* Pt3Ag (I4/mmm), Cd substituting for Ag, 1 in 8: HSE06 substitution energy -1.15 eV
* CaCo$_{4}$As$_{2}$, (100)-cut slab, ~14 Å thick, indexed on the ordered crystal's axes: PBEsol (remark: doubtful) net moment 0.28 μB/atom
* Al$_{2}$SiSe(110) (I-42d), 4.0 Å thin film: HSE03 calculated band gap 1.74 eV
* Nb$_{4}$Sn$_{3}$ (I4/mmm), neutral vacancy on the Sn sublattice (14-fold site), supercell size: 35 atoms, chemical potential limit: Nb-rich: r²SCAN+SOC (remark: doubtful: it includes the strain energy of another functional's geometry) defect formation energy 1.85 eV
* Au$_{5}$Ag$_{4}$In$_{2}$ (Pbam), neutral antisite Au on the In sublattice, 44-atom supercell, elemental reference states: r²SCAN+D3(BJ) defect formation energy 0.25 eV
* TaWMo$_{2}$, (010)-cut slab, roughly 9 angstroms thick, using the ordered phase's crystallographic axes, outermost molybdenum atoms replaced by ruthenium: PBEsol calculated band gap 0.00 eV
* CaZn$_{4}$Al$_{2}$ (I4/mmm): optB88-vdW calculated band gap 0.00 eV
* SnGeSSe3 (P3m1), In substituting for Ge (next to 6 Se), 1 in 6: HSE06+D3(BJ) calculated widest gap near the Fermi level 0.661 eV, calculated gap between filled and empty levels 0.000 eV